Computed values

formula & symmetry & case & method & remark & shortest Pd-Pd distance (among the unstrained crystal's neighbours, at the highest stress) [Å] & longest Pd-Pd distance (among the unstrained crystal's neighbours, at the highest stress) [Å] & shortest Si-Si distance (among the unstrained crystal's neighbours, at the highest stress) [Å] & longest Si-Si distance (among the unstrained crystal's neighbours, at the highest stress) [Å] & shortest Pd-Si distance (among the unstrained crystal's neighbours, at the highest stress) [Å] & longest Pd-Si distance (among the unstrained crystal's neighbours, at the highest stress) [Å] \\
\hline
PdSi & Pnma & MnP-type structure, axes b < a < c, in shear on (001) along [010], other stresses relaxed & r2SCAN meta-GGA & the structure may change to another form before the highest stress; past the first instability in r2SCAN & 2.78 & 3.56 & 2.45 & 3.18 & 2.46 & 2.73 \\